Relaxed structures from a DFT study of the reaction O-H* + SnBr4 → O-SnBr3* + HBr (first ligand exchange) on amorphous InGaZnO4 with 6.9 OH per nm²

They can include metastable forms, forms that only their symmetry keeps from distorting, and reference structures, such as a clean host or a free molecule. Many lattices were held, and may come from another functional. Learned potentials proposed many of the starting structures, and made any amorphous part.

A slab (3 Br, 12 Ga, 13 H, 12 In, 55 O, 1 Sn and 12 Zn atoms), relaxed in r2SCAN+rVV10 with the first 49 atoms held:
108
Lattice="10.829 0 0 0.3179 10.7511 0 0 0 27.5" pbc="T T F"
H 6.159 1.301 6.038
H 9.985 6.903 6
O 6.706 1.677 6.732
H 1.832 8.44 6.737
O 10.09 6.826 6.95
O 8.868 9.608 7.05
H 6.772 5.285 7.134
O 2.513 8.651 7.381
H 3.297 10.146 7.561
Zn 3.717 7.121 7.902
Zn 6.086 3.032 8.03
O 6.423 4.947 7.963
O 2.601 5.678 8.016
In 7.698 0.346 8.124
Zn 0.766 6.134 8.088
Ga 9.493 8.29 8.071
O 3.888 10.652 8.162
O 5.386 7.717 8.442
O 4.489 2.702 9.114
O 0.259 7.92 9.051
O 1.716 3.176 9.243
Zn 1.709 9.127 9.236
Ga 4.83 9.322 9.173
O 7.258 2.042 9.269
In 2.622 1.39 9.402
H 9.552 5.044 9.396
O 10.501 5.272 9.447
O 8.415 7.617 9.45
O 6.345 10.305 9.376
In 3.377 4.463 9.578
In 6.727 6.307 9.645
O 9.246 10.39 9.787
O 0.994 0.127 9.881
O 3.435 8.628 10.243
In 5.629 1.426 10.6
O 8.09 4.944 10.619
O 4.987 5.459 10.582
Ga 10.218 0.599 10.681
O 9.913 2.411 10.734
Zn 8.079 2.971 10.749
In 10.23 7.105 10.838
In 7.68 9.351 10.783
In 0.573 3.853 10.89
O 3.678 0.929 11.12
O 2.184 5.177 11.183
Zn 4.381 7.154 11.381
O 6.286 7.765 11.385
O 6.467 2.804 11.964
Zn 2.419 8.978 11.968
O 0.556 8.506 11.904
O 6.571 0.065 11.982
O 1.525 2.302 12.082
O 10.393 5.539 12.215
Zn 5.664 4.567 12.296
Ga 8.668 4.979 12.439
O 9.955 0.331 12.538
O 8.756 8.309 12.496
Ga 2.89 1.194 12.877
O 3.321 7.335 12.915
Ga 7.086 7.539 13.072
Ga 10.281 9.328 13.143
O 8.896 3.286 13.188
O 7.16 5.709 13.214
In 2.33 5.455 13.256
O 3.037 10.113 13.338
In 10.756 2.165 13.443
In 6.535 1.266 13.605
O 4.264 4.622 13.672
O 4.446 1.668 13.893
Zn 4.106 8.64 14.188
O 6.024 8.435 14.253
O 0.986 4.05 14.367
O 1.629 1.364 14.496
O 1.176 6.657 14.71
Ga 4.722 3.259 14.797
O 10.758 9.61 14.918
O 6.595 2.953 15.03
Ga 8.384 3.398 14.994
O 7.45 0.036 15.052
H 1.708 7.324 15.208
Zn 1.869 10.322 15.242
O 9.079 5.083 15.36
O 9.74 2.19 15.47
Ga 10.962 5.304 15.485
O 2.829 8.653 15.692
Ga 6.949 9.244 15.651
Zn 9.223 0.375 15.765
O 8.322 8.021 15.912
In 1.487 2.623 16.142
O 3.602 3.194 16.297
Zn 10.227 8.524 16.484
Ga 8.427 6.328 16.594
H 3.257 8.67 16.559
O 1.403 0.725 17.038
O 0.759 4.393 17.029
O 5.696 9.377 16.955
H 3.786 3.764 17.06
O 10.299 6.649 17.063
H 5.617 10.261 17.327
O 7.113 5.522 17.49
O 9.962 10.213 17.451
H 0.657 0.489 17.609
H 6.595 6.125 18.035
H 9.335 10.212 18.18
Sn 0.74 5.742 18.523
Br 1.651 8.08 18.812
Br 2.837 4.604 19.436
Br 9.8 5.232 20.155

A slab (3 Br, 12 Ga, 13 H, 12 In, 55 O, 1 Sn and 12 Zn atoms), relaxed in r2SCAN+rVV10 with the first 49 atoms held:
108
Lattice="10.829 0 0 0.3179 10.7511 0 0 0 27.5" pbc="T T F"
H 6.159 1.301 6.038
H 9.985 6.903 6
O 6.706 1.677 6.732
H 1.832 8.44 6.737
O 10.09 6.826 6.95
O 8.868 9.609 7.05
H 6.772 5.285 7.134
O 2.513 8.651 7.381
H 3.297 10.146 7.561
Zn 3.717 7.121 7.902
Zn 6.086 3.032 8.03
O 6.423 4.947 7.963
O 2.601 5.678 8.016
In 7.698 0.346 8.124
Zn 0.766 6.134 8.088
Ga 9.493 8.29 8.071
O 3.888 10.652 8.162
O 5.386 7.717 8.442
O 4.489 2.702 9.114
O 0.259 7.92 9.051
O 1.716 3.176 9.243
Zn 1.709 9.127 9.236
Ga 4.83 9.322 9.173
O 7.258 2.042 9.269
In 2.622 1.39 9.402
H 9.552 5.044 9.396
O 10.501 5.272 9.447
O 8.415 7.617 9.45
O 6.345 10.305 9.376
In 3.377 4.463 9.578
In 6.727 6.307 9.645
O 9.246 10.39 9.787
O 0.994 0.127 9.881
O 3.435 8.629 10.243
In 5.629 1.426 10.6
O 8.09 4.944 10.619
O 4.987 5.459 10.582
Ga 10.218 0.599 10.681
O 9.913 2.411 10.734
Zn 8.079 2.971 10.749
In 10.23 7.105 10.838
In 7.68 9.351 10.783
In 0.573 3.853 10.89
O 3.678 0.929 11.12
O 2.184 5.177 11.183
Zn 4.381 7.155 11.381
O 6.287 7.765 11.385
O 6.467 2.804 11.964
Zn 2.419 8.978 11.968
O 6.583 0.084 11.947
O 0.57 8.485 11.901
O 1.534 2.369 12.156
Zn 5.623 4.493 12.225
O 10.359 5.542 12.207
O 8.775 8.321 12.406
O 9.987 0.339 12.527
Ga 8.65 4.965 12.476
Ga 2.894 1.235 12.904
O 3.296 7.345 12.916
Ga 7.127 7.658 13.137
Ga 10.257 9.339 13.08
O 8.915 3.338 13.329
In 2.435 5.405 13.262
O 2.93 10.153 13.326
In 10.731 2.17 13.436
O 7.2 5.76 13.404
O 4.255 4.448 13.529
In 6.429 1.158 13.636
O 4.396 1.673 13.957
Zn 4.082 8.731 14.125
O 5.958 8.705 14.106
O 1.025 4.273 14.424
O 1.551 1.324 14.547
Ga 4.746 3.318 14.906
O 10.721 9.371 14.869
O 7.928 10.68 14.876
O 6.575 2.746 15.052
Ga 8.368 3.126 15.136
O 7.978 7.603 15.168
Zn 1.783 10.2 15.162
O 9.801 1.994 15.44
O 2.58 6.219 15.477
Ga 7.224 5.925 15.55
Ga 7.029 9.252 15.605
H 4.799 5.815 15.668
H 2.664 7.183 15.706
O 5.537 5.201 15.822
O 3.049 8.822 15.806
Zn 9.345 0.181 15.88
O 8.609 4.759 15.937
Ga 0.99 5.396 15.892
Zn 9.782 8.021 15.991
In 1.251 2.427 16.225
O 3.426 3.13 16.285
H 3.712 9.065 16.478
O 10.579 6.491 16.705
O 0.78 0.46 16.944
O 5.709 9.297 16.852
H 3.604 3.752 17.002
O 8.917 9.496 17.024
O 0.617 4.1 17.217
H 6.023 9.525 17.732
H 0.941 0.153 17.842
Sn 9.63 4.992 17.829
H 8.928 9.441 17.985
Br 7.467 6.515 18.197
Br 8.578 2.738 18.459
Br 10.6 5.673 20.04

A slab (3 Br, 12 Ga, 13 H, 12 In, 55 O, 1 Sn and 12 Zn atoms), relaxed in r2SCAN+rVV10 with the first 49 atoms held:
108
Lattice="10.829 0 0 0.3179 10.7511 0 0 0 27.5" pbc="T T F"
H 6.159 1.301 6.038
H 9.985 6.903 6
O 6.706 1.677 6.732
H 1.832 8.44 6.737
O 10.09 6.826 6.95
O 8.868 9.609 7.05
H 6.772 5.285 7.134
O 2.513 8.651 7.381
H 3.297 10.146 7.561
Zn 3.717 7.121 7.902
Zn 6.086 3.032 8.03
O 6.423 4.947 7.963
O 2.601 5.678 8.016
In 7.698 0.346 8.124
Zn 0.766 6.134 8.088
Ga 9.493 8.29 8.071
O 3.888 10.652 8.162
O 5.386 7.717 8.442
O 4.489 2.702 9.114
O 0.259 7.92 9.051
O 1.716 3.176 9.243
Zn 1.709 9.127 9.236
Ga 4.83 9.322 9.173
O 7.258 2.042 9.269
In 2.622 1.39 9.402
H 9.552 5.044 9.396
O 10.501 5.272 9.447
O 8.415 7.617 9.45
O 6.345 10.305 9.376
In 3.377 4.463 9.578
In 6.727 6.307 9.645
O 9.246 10.39 9.787
O 0.994 0.127 9.881
O 3.435 8.629 10.243
In 5.629 1.426 10.6
O 8.09 4.944 10.619
O 4.987 5.459 10.582
Ga 10.218 0.599 10.681
O 9.913 2.411 10.734
Zn 8.079 2.971 10.749
In 10.23 7.105 10.838
In 7.68 9.351 10.783
In 0.573 3.853 10.89
O 3.678 0.929 11.12
O 2.184 5.177 11.183
Zn 4.381 7.155 11.381
O 6.287 7.765 11.385
O 6.467 2.804 11.964
Zn 2.419 8.978 11.968
O 0.558 8.6 11.726
O 6.547 0.077 11.973
O 10.382 5.543 12.183
O 1.496 2.354 12.342
Zn 5.711 4.58 12.265
Ga 8.683 4.958 12.447
O 8.777 8.332 12.412
O 9.988 0.438 12.57
Ga 2.88 1.201 12.778
O 3.231 7.356 12.899
Ga 10.287 9.398 12.993
O 7.187 5.681 13.246
Ga 7.159 7.541 13.17
In 2.347 5.438 13.273
O 2.901 10.199 13.336
O 8.932 3.398 13.485
O 4.262 4.604 13.544
In 6.37 1.195 13.631
In 10.773 2.28 13.774
O 4.268 1.639 13.943
O 5.904 8.591 14.045
Zn 4.025 8.625 14.181
O 0.831 4.314 14.277
O 11.033 9.219 14.62
Ga 4.553 3.28 14.75
O 6.363 2.884 14.971
O 7.279 0.006 15.086
O 1.203 1.321 15.116
Ga 8.07 3.444 15.123
Zn 1.818 10.196 15.057
O 8.068 7.683 15.225
O 2.316 6.075 15.527
Ga 6.882 9.121 15.539
Ga 0.633 5.294 15.832
H 2.478 7.011 15.788
O 2.963 8.777 15.808
Zn 10.044 8.427 15.948
O 9.268 2.211 15.952
O 3.506 3.64 16.24
H 3.212 4.577 16.167
O 10.302 6.579 16.421
O 8.376 4.609 16.51
H 3.54 9.085 16.524
Zn 8.329 0.596 16.595
Ga 8.434 6.45 16.644
In 1.934 2.239 16.803
O 5.818 9.133 17.015
O 0.593 3.895 17.072
O 9.298 9.651 17.218
H 5.536 10.033 17.236
O 3.285 0.776 17.284
Sn 9.577 3.299 17.742
H 8.834 9.187 17.933
H 6.965 7.746 17.96
O 7.788 7.255 18.117
H 3.208 0.565 18.221
Br 7.352 1.922 18.443
Br 0.19 1.296 18.751
Br 9.495 4.792 19.712

A slab (3 Br, 12 Ga, 13 H, 12 In, 55 O, 1 Sn and 12 Zn atoms), relaxed in r2SCAN+rVV10 with the first 49 atoms held:
108
Lattice="10.829 0 0 0.3179 10.7511 0 0 0 27.5" pbc="T T F"
H 6.159 1.301 6.038
H 9.985 6.903 6
O 6.706 1.677 6.732
H 1.831 8.44 6.737
O 10.09 6.826 6.95
O 8.868 9.608 7.05
H 6.772 5.285 7.134
O 2.513 8.651 7.381
H 3.297 10.146 7.561
Zn 3.717 7.121 7.902
Zn 6.086 3.032 8.03
O 6.423 4.947 7.963
O 2.601 5.678 8.016
In 7.698 0.346 8.124
Zn 0.766 6.134 8.088
Ga 9.493 8.29 8.071
O 3.888 10.652 8.162
O 5.386 7.717 8.442
O 4.489 2.702 9.114
O 0.259 7.92 9.051
O 1.716 3.176 9.243
Zn 1.709 9.127 9.236
Ga 4.83 9.322 9.173
O 7.258 2.042 9.269
In 2.622 1.39 9.402
H 9.552 5.044 9.396
O 10.501 5.272 9.447
O 6.345 10.305 9.376
O 8.415 7.617 9.45
In 3.377 4.463 9.578
In 6.727 6.307 9.645
O 9.246 10.389 9.787
O 0.994 0.127 9.881
O 3.435 8.629 10.243
In 5.629 1.426 10.6
O 8.09 4.944 10.619
O 4.987 5.459 10.582
Ga 10.218 0.599 10.681
O 9.913 2.411 10.734
Zn 8.079 2.971 10.749
In 10.23 7.105 10.838
In 7.68 9.351 10.783
In 0.573 3.853 10.89
O 3.678 0.929 11.12
O 2.184 5.177 11.183
Zn 4.381 7.154 11.381
O 6.287 7.765 11.385
O 6.467 2.804 11.964
Zn 2.419 8.977 11.968
O 0.56 8.508 11.887
O 6.562 0.065 11.979
O 1.555 2.339 12.121
Zn 5.397 4.356 12.175
O 10.404 5.526 12.193
Ga 8.685 4.962 12.444
O 8.772 8.364 12.443
O 9.996 0.334 12.535
Ga 2.903 1.202 12.918
O 3.299 7.319 12.901
Ga 7.104 7.701 13.064
Ga 10.306 9.337 13.143
O 8.921 3.289 13.2
In 2.26 5.445 13.269
O 3.043 10.115 13.326
In 10.792 2.144 13.476
O 7.402 5.893 13.459
O 4.23 4.621 13.645
In 6.453 1.178 13.658
O 4.438 1.771 13.909
O 5.954 8.497 14.226
Zn 4.035 8.617 14.205
O 0.919 4.017 14.447
O 1.641 1.32 14.54
O 1.08 6.603 14.621
Ga 4.827 3.376 14.874
O 10.716 9.517 14.935
O 6.651 2.86 15.005
Ga 8.45 3.222 15.021
O 7.766 10.69 15.028
H 1.574 7.285 15.124
Zn 1.802 10.285 15.307
Ga 7.595 6.046 15.408
O 9.764 2.022 15.453
O 9.025 4.891 15.588
Ga 10.937 5.275 15.65
O 8.187 7.763 15.582
O 2.798 8.641 15.729
Ga 6.947 9.186 15.678
Zn 9.227 0.258 15.85
O 6.027 5.372 16.038
In 1.583 2.634 16.156
O 3.686 3.219 16.341
Zn 9.975 8.283 16.376
H 5.483 6.042 16.475
H 3.258 8.646 16.581
O 1.227 0.728 17.022
H 3.763 3.96 16.971
O 10.652 6.645 16.984
O 5.691 9.131 16.971
O 0.918 4.352 17.138
O 9.26 9.821 17.349
H 5.962 9.535 17.801
H 1.415 0.471 17.93
H 9.74 9.98 18.17
Br 3.583 5.875 18.363
Sn 1.033 5.981 18.425
Br 1.122 8.436 19.271
Br 10.903 4.882 20.411
